First-principles data

crystal; symmetry; system; method; remark; result
ZrSiO4; I41/amd; F on O's site next to P on Si's site; HSE; "some electrons of F_O–P_Si(-4) may be the host's own; the host may rearrange around F_O(-1); some electrons of P_Si(-3) may be the host's own"; association energy (positive means attraction) for Fermi level at the host's own trapped electron's level 1.66 eV
alpha-magnesium pyrovanadate; -; O vacancy defect (Va_O), site 4e at 0.25 0.14 0.68; r2SCAN with HSE06 band edges; further charges may be stable; "number of unpaired electrons in the +2 charge state 0.00; number of unpaired electrons in the +1 charge state 1; number of unpaired electrons in the 0 charge state 0.00"